Calculated properties

Within a photodiode's simulation (drift-diffusion from r2SCAN+rVV10 and HSE06, with an input set by hand), AuAsS in Pca2<sub>1</sub> (wavelength: 630, thickness: 600, diameter: 10, bias: 0.5, gap: HSE06, bands: semilocal, shift: 0.85) (remark: with an input set by hand) is found to have a photodiode bandwidth of 26.27 GHz, a quantum efficiency at 630 nm of 53 %, a bandwidth-efficiency product of 14.01 GHz and a saturation current density of 8307.3 A/cm².

Within a photodiode's simulation (drift-diffusion, with HSE06's gap and AMSET on r2SCAN's bands), Ca<sub>2</sub>Sb<sub>2</sub>S<sub>5</sub> in P2<sub>1</sub>/c is found to have a photodiode bandwidth of 2.46 GHz, a bandwidth-efficiency product of 2.46 GHz, a saturation current density of 202.3 A/cm² and a quantum efficiency at 355 nm of 100 %.

Within a photodiode's simulation (drift-diffusion, with HSE06's gap and carriers and r2SCAN's spectrum), SnCu<sub>2</sub>Tl<sub>2</sub>Te<sub>4</sub> in Fmm2 (wavelength: 630, thickness: 500, diameter: 5, bias: 0, gap: HSE06, bands: hse06) is found to have a photodiode bandwidth of 9.89 GHz, a quantum efficiency at 630 nm of 100 %, a bandwidth-efficiency product of 9.89 GHz and a saturation current density of 1404.3 A/cm².

Within a photodiode's simulation (drift-diffusion, with HSE06's gap and AMSET on r2SCAN's bands), Au<sub>3</sub>HgI<sub>3</sub> in C2/m is found to have a photodiode bandwidth of 0.67 GHz, a bandwidth-efficiency product of 0.67 GHz, a saturation current density of 31.1 A/cm² and a quantum efficiency at 355 nm of 100 %.

TiCuTlSe<sub>3</sub> in P2<sub>1</sub>/m was studied in a photodiode's simulation (drift-diffusion, with HSE06's gap and AMSET on r2SCAN's bands), where its photodiode bandwidth equals 1.48 GHz, its bandwidth-efficiency product equals 1.48 GHz and its saturation current density equals 269.8 A/cm².

BiNa<sub>3</sub>O<sub>4</sub> in P2/c was studied in a photodiode's simulation (drift-diffusion, with HSE06's gap and AMSET on r2SCAN's bands), where its photodiode bandwidth equals 2.24 GHz, its bandwidth-efficiency product equals 2.24 GHz, its saturation current density equals 123.9 A/cm² and its quantum efficiency at 248 nm equals 100 %.

TlAgSe in Pnma was studied in a photodiode's simulation (drift-diffusion, with HSE06's gap and AMSET on r2SCAN's bands), where its photodiode bandwidth equals 2.68 GHz, its bandwidth-efficiency product equals 2.68 GHz, its saturation current density equals 488.9 A/cm² and its quantum efficiency at 355 nm equals 100 %.

Cs<sub>2</sub>Te in Pnma was studied in a photodiode's simulation (drift-diffusion, with HSE06's gap and AMSET on r2SCAN's bands), where its photodiode bandwidth equals 1.46 GHz, its bandwidth-efficiency product equals 1.46 GHz, its saturation current density equals 89.4 A/cm² and its quantum efficiency at 355 nm equals 100 %.

1T-ZrS<sub>2</sub> was studied in a photodiode's simulation (drift-diffusion, with HSE06's gap and AMSET on r2SCAN's bands) (remark: for evenly absorbed light, since the calculation absorbs none), where its photodiode bandwidth equals 1.63 GHz and its saturation current density equals 773.8 A/cm².

Within a photodiode's simulation (drift-diffusion, with HSE06's gap and AMSET on r2SCAN's bands), GaScO<sub>3</sub> in P6<sub>3</sub>cm is found to have a photodiode bandwidth of 8.80 GHz, a bandwidth-efficiency product of 8.80 GHz, a saturation current density of 875.7 A/cm² and a quantum efficiency at 193 nm of 100 %.

β-SnB<sub>4</sub>O<sub>7</sub> was studied in a photodiode's simulation (drift-diffusion, with HSE06's gap and AMSET on r2SCAN's bands) (remark: for evenly absorbed light, since the calculation absorbs none), where its photodiode bandwidth equals 3.04 GHz and its saturation current density equals 3090.9 A/cm².

KCuZrS3 in Cmcm was studied in a photodiode's simulation (drift-diffusion, with HSE06's gap and AMSET on r2SCAN's bands), where its photodiode bandwidth equals 2.89 GHz, its bandwidth-efficiency product equals 2.0637 GHz and its saturation current density equals 1964.0 A/cm².

LaPtBr in P-3m1 was studied in a photodiode's simulation (drift-diffusion, with HSE06's gap and AMSET on r2SCAN's bands), where its photodiode bandwidth equals 0.20 GHz, its bandwidth-efficiency product equals 0.20 GHz, its saturation current density equals 23.5 A/cm² and its quantum efficiency at 530 nm equals 100 %.

Within a photodiode's simulation (drift-diffusion, with HSE06's gap and carriers and r2SCAN+rVV10's spectrum), BiAuBa<sub>2</sub> in Fm-3m is found to have a photodiode bandwidth of 11.68 GHz, a bandwidth-efficiency product of 11.68 GHz, a saturation current density of 1418.0 A/cm² and a quantum efficiency at 850 nm of 100 %.

LaSeI in Pmmn (wavelength: 193, thickness: 2000, diameter: 50, bias: 3, gap: HSE06, bands: semilocal) was studied in a photodiode's simulation (drift-diffusion, with HSE06's gap and AMSET on r2SCAN's bands), where its photodiode bandwidth equals 0.72 GHz, its quantum efficiency at 193 nm equals 100 %, its bandwidth-efficiency product equals 0.72 GHz and its saturation current density equals 39.3 A/cm².

Within a photodiode's simulation (drift-diffusion, with HSE06's gap and carriers and r2SCAN+rVV10's spectrum), BiBa<sub>6</sub>P<sub>3</sub> in Pmn2<sub>1</sub> (wavelength: 355, thickness: 2000, diameter: 50, bias: 3, gap: HSE06, bands: hse06) is found to have a photodiode bandwidth of 2.27 GHz, a quantum efficiency at 355 nm of 100 %, a bandwidth-efficiency product of 2.27 GHz and a saturation current density of 157.6 A/cm².

Mg3TeO6 in R-3 (wavelength: 213, thickness: 1200, diameter: 40, bias: 3, gap: G0W0, bands: semilocal) was studied in a photodiode's simulation (drift-diffusion, with G0W0's gap and AMSET on r2SCAN's bands) (remark: for evenly absorbed light, since the calculation absorbs none), where its photodiode bandwidth equals 1.3637 GHz and its saturation current density equals 478.6 A/cm².

SnCaO<sub>3</sub> in Pnma was studied in a photodiode's simulation (drift-diffusion, with HSE06's gap and AMSET on r2SCAN's bands), where its photodiode bandwidth equals 9.86 GHz, its bandwidth-efficiency product equals 9.86 GHz, its saturation current density equals 1541.3 A/cm² and its quantum efficiency at 193 nm equals 100 %.

InSiTe<sub>3</sub> in P-31m was studied in a photodiode's simulation (drift-diffusion, with HSE06's gap and AMSET on r2SCAN's bands), where its photodiode bandwidth equals 3.67 GHz, its bandwidth-efficiency product equals 3.67 GHz, its saturation current density equals 300.6 A/cm² and its quantum efficiency at 670 nm equals 100 %.

Bi3SbSe6 in P21/m was studied in a photodiode's simulation (drift-diffusion, with HSE06's gap and AMSET on r2SCAN's bands), where its photodiode bandwidth equals 7.90 GHz, its bandwidth-efficiency product equals 7.90 GHz, its saturation current density equals 2946.5 A/cm² and its quantum efficiency at 430 nm equals 100 %.

inverse spinel Zn2SnO4 in Imma was studied in a photodiode's simulation (drift-diffusion, with HSE06's gap and AMSET on r2SCAN's bands), where its photodiode bandwidth equals 10.21 GHz, its bandwidth-efficiency product equals 10.21 GHz, its saturation current density equals 538.5 A/cm² and its quantum efficiency at 193 nm equals 100 %.

Zn3TeSe2 in Imm2 (wavelength: 580, thickness: 500, diameter: 5, bias: 0, gap: HSE06, bands: semilocal) was studied in a photodiode's simulation (drift-diffusion, with HSE06's gap and AMSET on r2SCAN's bands), where its photodiode bandwidth equals 36.79 GHz, its quantum efficiency at 580 nm equals 65 %, its bandwidth-efficiency product equals 23.98 GHz and its saturation current density equals 9867.2 A/cm².

Within a photodiode's simulation (drift-diffusion, with HSE06's gap and AMSET on r2SCAN's bands), orthorhombic BaSiO<sub>3</sub> (wavelength: 184, thickness: 2000, diameter: 50, bias: 3, gap: HSE06, bands: semilocal) is found to have a photodiode bandwidth of 0.06 GHz, a quantum efficiency at 184 nm of 55 %, a bandwidth-efficiency product of 0.03 GHz and a saturation current density of 23.5 A/cm².

Within a photodiode's simulation (drift-diffusion, with HSE06's gap and carriers and r2SCAN+rVV10's spectrum), Sn<sub>3</sub>SrS<sub>4</sub> in Pm is found to have a photodiode bandwidth of 7.16 GHz, a bandwidth-efficiency product of 6.93 GHz, a saturation current density of 1575.3 A/cm² and a quantum efficiency at 980 nm of 97 %.

Within a photodiode's simulation (drift-diffusion, with HSE06's gap and carriers and r2SCAN+rVV10's spectrum), ZrGeO<sub>4</sub> in I4<sub>1</sub>/a (remark: for evenly absorbed light, since the calculation absorbs none) is found to have a photodiode bandwidth of 2.27 GHz and a saturation current density of 1276.3 A/cm².

Cd<sub>2</sub>NaBO<sub>4</sub> in I-42m was studied in a photodiode's simulation (drift-diffusion, with HSE06's gap and AMSET on r2SCAN's bands), where its photodiode bandwidth equals 2.91 GHz, its bandwidth-efficiency product equals 2.91 GHz, its saturation current density equals 213.2 A/cm² and its quantum efficiency at 355 nm equals 100 %.

Within a photodiode's simulation (drift-diffusion, with HSE06's gap and carriers and r2SCAN's spectrum), RuPSe in P2<sub>1</sub>/c (remark: for evenly absorbed light, since the calculation absorbs none) is found to have a photodiode bandwidth of 14.84 GHz and a saturation current density of 9057.9 A/cm².

Within a photodiode's simulation (drift-diffusion, with HSE06's gap and AMSET on r2SCAN's bands), HfGe2O6 in C2/c is found to have a photodiode bandwidth of 3.33 GHz, a bandwidth-efficiency product of 3.33 GHz, a saturation current density of 344.5 A/cm² and a quantum efficiency at 193 nm of 100 %.

Within a photodiode's simulation (drift-diffusion, with HSE06's gap and carriers and r2SCAN+rVV10's spectrum), CsBi5S8 in C2/m is found to have a photodiode bandwidth of 1.08 GHz, a bandwidth-efficiency product of 0.61 GHz, a saturation current density of 877.0 A/cm² and a quantum efficiency at 850 nm of 56 %.

Within a photodiode's simulation (drift-diffusion, with HSE06's gap and AMSET on r2SCAN's bands), TlIBr in Pnna (wavelength: 355, thickness: 2000, diameter: 50, bias: 3, gap: HSE06, bands: semilocal) is found to have a photodiode bandwidth of 0.58 GHz, a quantum efficiency at 355 nm of 100 %, a bandwidth-efficiency product of 0.58 GHz and a saturation current density of 31.2 A/cm².

GaCdAgTe<sub>3</sub> in Cc (wavelength: 980, thickness: 1000, diameter: 20, bias: 1, gap: HSE06, bands: hse06) was studied in a photodiode's simulation (drift-diffusion, with HSE06's gap and carriers and r2SCAN+rVV10's spectrum), where its photodiode bandwidth equals 20.45 GHz, its quantum efficiency at 980 nm equals 85 %, its bandwidth-efficiency product equals 17.48 GHz and its saturation current density equals 2018.0 A/cm².

Within a photodiode's simulation (drift-diffusion, with HSE06's gap and AMSET on r2SCAN's bands), delafossite AlAuO<sub>2</sub> in R-3m is found to have a photodiode bandwidth of 7.16 GHz, a bandwidth-efficiency product of 7.16 GHz, a saturation current density of 334.1 A/cm² and a quantum efficiency at 355 nm of 100 %.